[r2SCAN] RuO2F2 (space group P41212, no. 92): O quadrupolar coupling constant CQ (absolute value) = 3.00 MHz, highest ν_NQR(O) = 0.872 MHz, principal EFG component Vzz at the F site = 15.6 ×10²¹ V/m², EFG asymmetry parameter η at the F site = 0.14